{"formula": "fully H-covered Ge(110) (one terminal H per top Ge)", "case": "surface Ge atom (bonded to H and 3 Ge; level with the surface's top heavy atom; one of 12 alike)", "xc": "r2SCAN ΔSCF on r2SCAN+rVV10 geometries", "remark": "a 3p hole stands in for the 3d one", "core-level Ge 3d5/2 binding energy (from the vacuum level, calibrated to one measured line) [eV]": 33.89, "core-level Ge 3d5/2 binding-energy shift (relative to the substrate's own line) [eV]": 0.23, "initial-state part of the Ge 3d5/2 shift (relative to the substrate's own line) [eV]": -0.02, "final-state (screening) part of the Ge 3d5/2 shift (relative to the substrate's own line) [eV]": 0.25}